Simulation summary

| compound | symmetry | system | method | remark | net μ_spin per cell [Bohr magnetons] | highest spin magnetic moment among all atomic sites [Bohr magnetons] |
|---|---|---|---|---|---|---|
| barium aluminum oxide (BaAl4O7) | No. 15 | neutral V(Al) center (site 2 of 2), 48-atom supercell | WC | - | 3 | 0.777 |
| barium lanthanum ruthenium oxide (Ba2LaRuO6) | No. 148 | Te(Ru) center, substituted fraction x = 1/4 | DFT (r2SCAN) | not the ground state | 8 | 1.657 |
| Al2NP | Pmn21 | neutral N vacancy, 32-atom cell | DFT (LDA) | doubtful: the moment doesn't fit the electron count, so bands are partly filled on this k-mesh | 0.630 | 0.163 |
| SrCaMnO4 | I4mm | neutral Ca-on-Mn antisite, 28-atom cell | DFT (r2SCAN) | - | 1 | 2.502 |